DFT results

the gas-phase reaction P(iPr)3 → PH(iPr)2 + propene was studied in transition-state theory on r2SCAN-D4//PBE0-D3(BJ) (remark: not checked against measurements), where its log10 of the high-pressure-limit rate constant in s⁻¹ at 200 °C equals -16.8, its log10 of the high-pressure-limit rate constant in s⁻¹ at 300 °C equals -11.5 and its log10 of the high-pressure-limit rate constant in s⁻¹ at 400 °C equals -7.7.
Within transition-state theory on ωB97M-V//PBE0-D3(BJ), the gas-phase reaction TaF4(OtBu) → TaF4(OH) + Me2C=CH2 (remark: not checked against measurements) is found to have a log10 of the high-pressure-limit rate constant in s⁻¹ at 200 °C of -2.2, a log10 of the high-pressure-limit rate constant in s⁻¹ at 300 °C of 0.7 and a log10 of the high-pressure-limit rate constant in s⁻¹ at 400 °C of 2.7.
Within transition-state theory on ωB97M(2)//PBE0-D3(BJ), the gas-phase reaction Al(iPr)Cl2 → AlHCl2 + propene (remark: not checked against measurements) is found to have a log10 of the high-pressure-limit rate constant in s⁻¹ at 200 °C of -4.7, a log10 of the high-pressure-limit rate constant in s⁻¹ at 300 °C of -1.6 and a log10 of the high-pressure-limit rate constant in s⁻¹ at 400 °C of 0.5.
the gas-phase reaction BiH2(OMe) → BiH + MeOH was studied in transition-state theory on ωB97M-V//PBE0-D3(BJ) (remark: not checked against measurements; the products need a change of spin), where its log10 of the high-pressure-limit rate constant in s⁻¹ at 200 °C equals -3.8, its log10 of the high-pressure-limit rate constant in s⁻¹ at 300 °C equals -0.8 and its log10 of the high-pressure-limit rate constant in s⁻¹ at 400 °C equals 1.3.
Within transition-state theory on ωB97M(2)//PBE0-D3(BJ), the gas-phase reaction Mo(NMe2)4 → MoH(NMe2)3 + MeN=CH2 (remark: not checked against measurements; the saddle lies below the separated products; a ground state's spin is unsure; the products need a change of spin) is found to have a log10 of the high-pressure-limit rate constant in s⁻¹ at 200 °C of -0.6, a log10 of the high-pressure-limit rate constant in s⁻¹ at 300 °C of 2.9 and a log10 of the high-pressure-limit rate constant in s⁻¹ at 400 °C of 4.5.
Within transition-state theory on CCSD(T)//ωB97M-V, the gas-phase reaction InH2(iPr) → InH + C3H8 (remark: not checked against measurements; a structure keeps a stray imaginary mode; a lower saddle may have been missed) is found to have a log10 of the high-pressure-limit rate constant in s⁻¹ at 200 °C of -10.5, a log10 of the high-pressure-limit rate constant in s⁻¹ at 300 °C of -6.3 and a log10 of the high-pressure-limit rate constant in s⁻¹ at 400 °C of -3.4.
the gas-phase reaction SnH3(OMe) → SnH2 + MeOH was studied in transition-state theory on ωB97M(2)//PBE0-D3(BJ) (remark: not checked against measurements), where its log10 of the high-pressure-limit rate constant in s⁻¹ at 200 °C equals -8.7, its log10 of the high-pressure-limit rate constant in s⁻¹ at 300 °C equals -4.8 and its log10 of the high-pressure-limit rate constant in s⁻¹ at 400 °C equals -2.1.
Within transition-state theory on r2SCAN-D4//ωB97M-V, the gas-phase reaction BH2(nPr) → BH3 + propene (remark: not checked against measurements; the saddle lies below the separated products) is found to have a log10 of the high-pressure-limit rate constant in s⁻¹ at 200 °C of 2.3, a log10 of the high-pressure-limit rate constant in s⁻¹ at 300 °C of 4.9 and a log10 of the high-pressure-limit rate constant in s⁻¹ at 400 °C of 6.7.
the gas-phase reaction Li(OEt) → LiH + MeCHO was studied in transition-state theory on r2SCAN-D4//PBE0-D3(BJ) (remark: not checked against measurements; the saddle lies below the separated products), where its log10 of the high-pressure-limit rate constant in s⁻¹ at 200 °C equals -5.4, its log10 of the high-pressure-limit rate constant in s⁻¹ at 300 °C equals -1.4 and its log10 of the high-pressure-limit rate constant in s⁻¹ at 400 °C equals 1.4.
the gas-phase reaction In(NEtMe)3 → InH(NEtMe)2 + MeN=CHMe was studied in transition-state theory on CCSD(T)//PBE0-D3(BJ) (remark: not checked against measurements), where its log10 of the high-pressure-limit rate constant in s⁻¹ at 200 °C equals -2.7, its log10 of the high-pressure-limit rate constant in s⁻¹ at 300 °C equals 0.0 and its log10 of the high-pressure-limit rate constant in s⁻¹ at 400 °C equals 2.0.
the gas-phase reaction Si(NHMe)(NMe2)3 → SiH(NMe2)3 + HN=CH2 was studied in transition-state theory on PBE0-D3(BJ) (remark: not checked against measurements), where its log10 of the high-pressure-limit rate constant in s⁻¹ at 200 °C equals -23.6, its log10 of the high-pressure-limit rate constant in s⁻¹ at 300 °C equals -17.3 and its log10 of the high-pressure-limit rate constant in s⁻¹ at 400 °C equals -12.9.
the gas-phase reaction ZnMe(NMe2) → ZnHMe + MeN=CH2 was studied in transition-state theory on CCSD(T)//PBE0-D3(BJ) (remark: not checked against measurements), where its log10 of the high-pressure-limit rate constant in s⁻¹ at 200 °C equals -6.0, its log10 of the high-pressure-limit rate constant in s⁻¹ at 300 °C equals -2.5 and its log10 of the high-pressure-limit rate constant in s⁻¹ at 400 °C equals -0.1.